{"formula": "4H-SiC", "sg": "P63mc", "case": "interstitial Si, net spin 1 μB at charge -1 and 0 μB at charge -2", "xc": "DFT-HSE06", "remark": "one charge is never the lowest (negative U); such values missed their lab check", "ΔE_rel at q = -1, initial geometry q = -2 [eV]": 0.48, "SHR in charge state -1, from the geometry of charge state -2": 10, "ħΩ (charge -1, -1/-2 configuration coordinate) [meV]": 42, "ΔE_rel at q = -2, initial geometry q = -1 [eV]": 0.46, "SHR in charge state -2, from the geometry of charge state -1": 9.1, "ħΩ (charge -2, -1/-2 configuration coordinate) [meV]": 45}
{"formula": "quartz (silicon(IV) oxide)", "sg": "P3221, no. 154", "case": "Si-site Fe, N↑ − N↓ equivalent to 5 μB at q = -1 and 4 μB at q = -2", "xc": "HISS", "remark": "such values missed their lab check", "ΔE_rel at q = -1, initial geometry q = -2 [eV]": 1.29, "SHR in charge state -1, from the geometry of charge state -2": 26, "ħΩ (charge -1, -1/-2 configuration coordinate) [meV]": 41, "ΔE_rel at q = -2, initial geometry q = -1 [eV]": 1.23, "SHR in charge state -2, from the geometry of charge state -1": 27, "ħΩ (charge -2, -1/-2 configuration coordinate) [meV]": 37}
{"formula": "diamond cubic Si", "sg": "Fd-3m", "case": "Ga on Si's site next to interstitial C, net spin 0 μB at charge +1 and 1 μB at charge 0, in a metastable form at charge 0", "xc": "DFT-HSE06", "remark": "it has rearranged away from the named sites; such values missed their lab check", "ΔE_rel at q = +1, initial geometry q = 0 [eV]": 0.45}
{"formula": "monoclinic hafnium(IV) oxide", "case": "Hf-site Ir, N↑ − N↓ equivalent to 0 μB at q = +1 and 1 μB at q = 0", "xc": "DFT-r2SCAN", "remark": "the spin is unsure; a lower electronic state was found; such values missed their lab check", "ΔE_rel at q = +1, initial geometry q = 0 [eV]": 1.16, "SHR in charge state +1, from the geometry of charge state 0": 29, "ħΩ (charge +1, +1/0 configuration coordinate) [meV]": 34, "ΔE_rel at q = 0, initial geometry q = +1 [eV]": 1.28, "SHR in charge state 0, from the geometry of charge state +1": 47, "ħΩ (charge 0, +1/0 configuration coordinate) [meV]": 23}
{"formula": "beta-trisilicon tetranitride", "sg": "P63/m, no. 176", "case": "N-site Se, N site surrounded by 3 Si atoms averaging 1.73 Å away, m_tot(q = +1) = 0 μB, m_tot(q = 0) = 1 μB, q = +1 not in its ground-state configuration", "xc": "DD-r2SCAN", "remark": "one charge is never the lowest (negative U); such values missed their lab check", "ΔE_rel at q = +1, initial geometry q = 0 [eV]": 2.62}
{"formula": "alpha-aluminum(III) oxide", "sg": "R-3c, no. 167", "case": "Al-site Os, N↑ − N↓ equivalent to 3 μB at q = +2 and 2 μB at q = +1", "xc": "HISS", "remark": "such values missed their lab check", "ΔE_rel at q = +2, initial geometry q = +1 [eV]": 1.12, "SHR in charge state +2, from the geometry of charge state +1": 13, "ħΩ (charge +2, +2/+1 configuration coordinate) [meV]": 80, "ΔE_rel at q = +1, initial geometry q = +2 [eV]": 1.13, "SHR in charge state +1, from the geometry of charge state +2": 13, "ħΩ (charge +1, +2/+1 configuration coordinate) [meV]": 80}
{"formula": "zinc-blende SiGe", "case": "vanadium in an interstitial position, atomically ordered alloy, net magnetization 4 μB/cell (q = +1), 3 μB/cell (q = 0), metastable structure at q = 0", "xc": "DFT-r2SCAN", "remark": "a lower electronic state was found; such values missed their lab check", "ΔE_rel at q = +1, initial geometry q = 0 [eV]": 0.06, "SHR in charge state +1, from the geometry of charge state 0": 3.0, "ħΩ (charge +1, +1/0 configuration coordinate) [meV]": 19, "ΔE_rel at q = 0, initial geometry q = +1 [eV]": 0.04, "SHR in charge state 0, from the geometry of charge state +1": 2.2, "ħΩ (charge 0, +1/0 configuration coordinate) [meV]": 17}
{"formula": "monoclinic zirconium(IV) oxide", "sg": "P21/c, no. 14", "case": "Zr-site Li, N↑ − N↓ equivalent to 1 μB at q = -2 and 0 μB at q = -3", "xc": "DD-r2SCAN", "remark": "one charge is never the lowest (negative U); from an extrapolated curve; such values missed their lab check", "ΔE_rel at q = -2, initial geometry q = -3 [eV]": 1.42, "SHR in charge state -2, from the geometry of charge state -3": 32}